{"formula": "manganese bismuth selenide", "sg": "C2/m", "xc": "r2SCAN+rVV10", "electron mass (at 2° from c) [m_e]": 0.15, "electron mass (along b) [m_e]": 0.18, "electron mass (at 2° from the normal to the bc plane) [m_e]": 0.55}
{"formula": "Freon 13", "sg": "Cmc2₁", "xc": "r2SCAN+rVV10", "electron mass (along b) [m_e]": 1.3, "electron mass (along a) [m_e]": 3.0, "electron mass (along c) [m_e]": 5.7}
{"formula": "CsK₂CdH₅", "sg": "I4/mcm", "xc": "r²SCAN", "electron mass (in the ab plane) [m_e]": 0.60, "electron mass (along c) [m_e]": 0.59}
{"formula": "Cs₂La₂Ti₃O₁₀", "sg": "Fmm2", "xc": "r²SCAN", "electron mass (along c) [m_e]": 0.51, "electron mass (along a) [m_e]": 0.54}
{"formula": "C₁₆H₁₄OS", "sg": "Pc", "xc": "r2SCAN+rVV10", "electron mass (at 3° from the normal to the bc plane) [m_e]": 2.4, "electron mass (along b) [m_e]": 7.1, "electron mass (at 3° from c) [m_e]": 33}
{"formula": "SmCu2O4", "sg": "C2/c", "xc": "r²SCAN", "electron mass (at 17° from c) [m_e]": 0.73, "electron mass (along b) [m_e]": 0.87, "electron mass (at 17° from the normal to the bc plane) [m_e]": 8.5}
{"formula": "BaAl₂GeO₆", "sg": "C2/c", "xc": "r²SCAN", "electron mass (at 10° from the normal to the bc plane) [m_e]": 0.42, "electron mass (across that direction) [m_e]": 0.44}
{"formula": "La₂H₄Po", "sg": "R3̄m", "xc": "r²SCAN", "electron mass (in the ab plane) [m_e]": 1.2, "electron mass (along c) [m_e]": 0.94}
{"formula": "Ba₇Cl₂F₁₂", "sg": "P6̄", "xc": "r²SCAN", "electron mass (in the ab plane) [m_e]": 0.82, "electron mass (along c) [m_e]": 0.49}
{"formula": "RbTlB₂Cl₈", "sg": "P3̄", "xc": "r2SCAN+rVV10", "electron mass (in the ab plane) [m_e]": 1.4, "electron mass (along c) [m_e]": 1.4}
{"formula": "Li4HfIrO6", "sg": "C2", "xc": "r²SCAN", "electron mass (at 2° from [101]) [m_e]": 5.9, "electron mass (along b) [m_e]": 7.7, "electron mass (at 2° from [10−1]) [m_e]": 20}
{"formula": "RbAgZrTe₂S", "sg": "P2₁/m", "xc": "r2SCAN+rVV10", "electron mass (along b) [m_e]": 0.25, "electron mass (at 18° from [101]) [m_e]": 1.7, "electron mass (at 8° from [10−1]) [m_e]": 4.1}